Simulation summary

r2SCAN+rVV10 gives C21H13N3O2 (P-1) a n(C 2p) per atom summed over filled states of 2.7, a DOS-weighted average of E − E_VBM over occupied C 2p states of -5.03 eV, a n(H 1s) per atom summed over filled states of 0.7, a DOS-weighted average of E − E_VBM over occupied H 1s states of -5.85 eV, a n(O 2p) per atom summed over filled states of 4.6 and a DOS-weighted average of E − E_VBM over occupied O 2p states of -3.45 eV.
r2SCAN+rVV10 predicts that N2O4 (P21/c) has a n(N 2p) per atom summed over filled states of 2.0, a DOS-weighted average of E − E_VBM over occupied N 2p states of -7.41 eV, a n(O 2p) per atom summed over filled states of 4.2 and a DOS-weighted average of E − E_VBM over occupied O 2p states of -4.21 eV.